| Formula | System | Method | Remark | Result |
|---|---|---|---|---|
| amorphous Si₃N₄ with 4.3 NH₂ and 4.3 NH per 100 Å² of surface | reaction OctPO3H2 → C8H18O3P* + H* (by O-H scission, opening one of the surface's Si-N bonds; OctPO3H2 = octylphosphonic acid), 2.33 nm² supercell | rev-vdW-DF2//r²SCAN+rVV10 | r2SCAN+rVV10 missed its lab check on barriers; a higher saddle may lie on the way; its edge-sharing tetrahedra may be unusually reactive; one patch of a glass that a learned potential made; the slab has a lower form | activation barrier relative to the adsorbed state 0.09 eV; ETS relative to the separated reactants -1.64 eV; highest barrier measured from an on-path minimum 0.20 eV |
| H/Si(001)-(2×1) | reaction Si3H8(g) + H* → Si2H5* + SiH4(g) (exchange with a surface group; the molecule's Si atom gives one of its own H atoms to the leaving group, and takes the surface's) at a surface Si atom, 2.36 nm² surface cell | RPBE//r²SCAN+rVV10 | not checked against measurements | Ea from the adsorbed state 1.71 eV; ETS relative to separated reactants 2.14 eV; reverse barrier from the adsorbed products 1.81 eV; overall reaction barrier, maximum energy rise from any state to a subsequent state, including product desorption 2.14 eV |
| bare TiN(100) | reaction MoCl5 → MoCl4* + Cl* at a full inhibitor layer of butylphosphonic acid (bound by BuPO3H2 → PC4H10O3* + ½ H2; 5.6 per nm²), 1.78 nm² cell | r²SCAN+rVV10 | not checked against measurements; a surface atom is drawn up, over an unknown barrier; from a constrained structure, not a true saddle; the adsorbed precursor is ionized, so this holds only at about one per cell | activation barrier relative to the adsorbed state 5.55 eV |
| bare α-Al2O3(0001) | reaction HfCl3* → HfCl2* + Cl* (further dissociation; following HfCl4 → HfCl3* + Cl*; the grafted Hf is bonded to three O of the surface), 1.37 nm² cell | HSE06-D3(BJ)//r²SCAN+rVV10 | not checked against measurements; a lower path may exist | activation energy relative to the initial point of the path 2.66 eV; reverse barrier 1.00 eV |
| amorphous SiO₂ with an OH density of 4.1 per nm², holding the product of O-H* + WF₆ → O-WF₅* + HF | reaction WF5* + H2 → WHF4* + HF, 1.45 nm² supercell | optB88-vdW//r²SCAN+rVV10 | not checked against measurements; one patch of a glass that a learned potential made; the reference surface relaxed to a lower form; the slab has a lower form | activation barrier relative to the adsorbed state 1.75 eV; ETS relative to the separated reactants 1.67 eV; adsorbed-product state energy with respect to the isolated reactants 1.31 eV; reaction energy to the fully separated products, referenced to the separated reactants 1.54 eV; ΔE, separated reactants → separated products, annealed surface 1.46 eV; energy of desorption of the volatile product 0.23 eV |
| clean Si₀.₅Ge₀.₅(001)-(2×1) surface of a layer commensurate with the silicon lattice (−2.0% in-plane strain) | reaction SiH2Cl2(g) → SiHCl2* + H* (dissociative adsorption) at the two atoms of one dimer (bare Si and bare Si), 2.36 nm² surface cell | rev-vdW-DF2//r²SCAN+rVV10 | r2SCAN+rVV10 missed its lab check on barriers; one random arrangement of the alloy | Ea from the adsorbed state 0.35 eV; ETS relative to separated reactants -0.09 eV; reverse barrier 1.97 eV; Ea,overall (largest energy increase from any state to a later one) 0.35 eV |
| bare Ge(100), with buckled dimers (p(2×2)) | reaction Hf(NEtMe)4 → Hf(NEtMe)3* + NEtMe* (dissociative adsorption), 1.28 nm² surface cell | rev-vdW-DF2//r²SCAN+rVV10 | r2SCAN+rVV10 missed its lab check on barriers; a lower path may exist; crowded by its periodic images | Ea from the adsorbed state 0.76 eV; ETS relative to separated reactants -1.34 eV; reverse barrier 0.30 eV; Ea,overall (largest energy increase from any state to a later one) 0.76 eV |
| amorphous InGaZnO₄ with 6.9 OH/nm² | reaction O-[C3H9Si]* + Ru(EtCp)2 → O-Ru(EtCp)* + [C3H9Si]EtCp (Ru(EtCp)2 = bis(ethylcyclopentadienyl)ruthenium) at a full inhibitor layer of (dimethylamino)trimethylsilane (bound by SiMe3(NMe2) + H* → SiC3H9* + C2H7N; 3.4 per nm²), 1.16 nm² supercell | r²SCAN+rVV10 | not checked against measurements; crowded by its periodic images; from a constrained structure, not a true saddle; one patch of a glass that a learned potential made; the slab has a lower form | activation barrier relative to the adsorbed state 6.24 eV |
| bare (001) surface of monoclinic WO₃ | ligand transfer O* + SOCl2 → O-SOCl* + Cl*, which hands Cl to a top W atom (originally bonded to 5 O), 1.08 nm² surface cell | RPBE//r²SCAN+rVV10 | not checked against measurements | Ea from the adsorbed state 1.01 eV; transition state energy with respect to the separated reactants 1.30 eV; Ea,overall (largest rise from any state to a later one) 1.30 eV |
| bare (0001) face of ruthenium | reaction BuSH → C4H9S* + H* (by C-H scission; BuSH = butanethiol), 1.01 nm² supercell | RPBE//r²SCAN+rVV10 | r2SCAN+rVV10 missed its lab check on barriers | activation barrier relative to the adsorbed state 0.72 eV; ETS relative to the separated reactants 0.32 eV |
| bare (111) face of copper | reaction Mo(NtBu)2(NMe2)2 → Mo(NtBu)(NMe2)2* + NtBu* (Mo(NtBu)2(NMe2)2 = bis(tert-butylimido)bis(dimethylamido)molybdenum), 1.48 nm² supercell | RPBE//r²SCAN+rVV10 | r2SCAN+rVV10 missed its lab check on barriers | activation barrier relative to the adsorbed state 1.47 eV; ETS relative to the separated reactants 3.41 eV |
| amorphous HfO₂ at zero adsorbate coverage | etch step *OH + *OH → *O + H2O(g) (H2O forming from OH and a neighbouring OH; once the site has reacted with 2 HCl), 1.19 nm² surface cell | r²SCAN+rVV10 | not checked against measurements; one patch of a glass that a learned potential made; the initial surface may have a lower form | activation energy 1.15 eV; reverse barrier from the adsorbed products 0.32 eV |
| bare (0001) face of cobalt | reaction Ru(C6H6)(chd) → C12H13Ru* + H* (by C-H scission; Ru(C6H6)(chd) = (benzene)(1,3-cyclohexadiene)ruthenium), 0.84 nm² supercell | rev-vdW-DF2//r²SCAN+rVV10 | r2SCAN+rVV10 missed its lab check on barriers; a higher saddle may lie on the way; crowded by its periodic images; the adsorbed molecule has a nearly broken bond | activation barrier relative to the adsorbed state 1.13 eV |
| AlN(101̄0) with Al-NH₂ and N-H surface groups, one on each top Al and N atom | reaction N-H* + SiMe3(NMe2) → N-SiMe3* + HNMe2 (first ligand exchange), 0.93 nm² surface cell | ωB97M-V//r²SCAN+rVV10 | r2SCAN+rVV10 missed its lab check on barriers | Ea from the adsorbed state 1.98 eV; ETS relative to separated reactants 1.35 eV; reverse barrier from the adsorbed products 2.06 eV; overall reaction barrier, maximum energy rise from any state to a subsequent state, including product desorption 1.98 eV |
| amorphous MoO₃ with an OH density of 4.1 nm⁻², as a model of native Mo oxide | reaction O-H* + Ru(acac)2(CO)2 → O-Ru(acac)(CO)2* + Hacac (Ru(acac)2(CO)2 = bis(acetylacetonato)dicarbonylruthenium), 1.46 nm² supercell | optB88-vdW//r²SCAN+rVV10 | r2SCAN+rVV10 missed its lab check on barriers; from a constrained structure, not a true saddle; one patch of a glass that a learned potential made | activation barrier relative to the adsorbed state 0.70 eV; ETS relative to the separated reactants -0.66 eV |
| bare (110) face of tungsten | reaction HfCpCl3 → C5H4Cl3Hf* + H* (by C-H scission; HfCpCl3 = trichloro(cyclopentadienyl)hafnium), 1.13 nm² supercell | optB88-vdW//r²SCAN+rVV10 | r2SCAN+rVV10 missed its lab check on barriers; a lower path may exist; the adsorbed molecule has a nearly broken bond | activation barrier relative to the adsorbed state 0.53 eV |
| bare (110) face of molybdenum | reaction C2H5S* → C2H5* + S* at a full inhibitor layer of ethanethiol (bound by EtSH → C2H5S* + ½ H2; 5.9 per nm²), 1.54 nm² supercell | optB88-vdW//r²SCAN+rVV10 | r2SCAN+rVV10 missed its lab check on layers' densities and losses | activation barrier 0.65 eV |
| amorphous TiO₂ with 4.1 OH/nm² | reaction Ru(dmbd)(CO)3 → Ru(dmbd)(CO)2* + CO (Ru(dmbd)(CO)3 = tricarbonyl(2,3-dimethylbutadiene)ruthenium), 1.46 nm² supercell | HSE06-D3(BJ)//r²SCAN+rVV10 | r2SCAN+rVV10 missed its lab check on barriers; one patch of a glass that a learned potential made | activation barrier relative to the adsorbed state 1.87 eV; ETS relative to the separated reactants 0.67 eV |
| adsorbate-free MgO(100) | etch step CF3I(g) → CF3 (on 2 Mg and 1 O) + I (on 2 Mg) (CF3I breaking its C-I bond), 1.41 nm² surface cell | HSE06-D3(BJ)//r²SCAN+rVV10 | not checked against measurements; a lower path may exist | Ea (from the adsorbed state) 2.44 eV; TS energy relative to isolated reactants 1.89 eV; reverse barrier 3.75 eV; overall activation barrier ΔE‡ (largest uphill difference between any state and a subsequent one) 2.44 eV |
| amorphous Ta₂O₅ with 4.7 OH/nm² | reaction C5H13O3Si* + H* → C5H14O3Si at a full inhibitor layer of trimethoxy(propyl)silane (bound by Si(nPr)(OMe)3 + H* → SiC5H13O2* + CH4O; 1.6 per nm²), 1.27 nm² supercell | ωB97M-V//r²SCAN+rVV10 | r2SCAN+rVV10 missed its lab check on layers' densities and losses; a higher saddle may lie on the way; one patch of a glass that a learned potential made; other bonds change too; the slab has a lower form | activation barrier 1.44 eV |
| bare monoclinic ZrO2(-111) | etch step CCl4(g) → CCl3 (near the surface, with no covalent bond to it) + Cl (on 1 Zr), where the CCl3 is held as a cation (CCl4 breaking its C-Cl bond), 1.33 nm² cell | rev-vdW-DF2//r²SCAN+rVV10 | not checked against measurements | Ea from the adsorbed state 1.01 eV; transition state energy with respect to the separated reactants 0.35 eV; reverse barrier 0.10 eV; Ea,overall (largest rise from any state to a later one) 1.01 eV |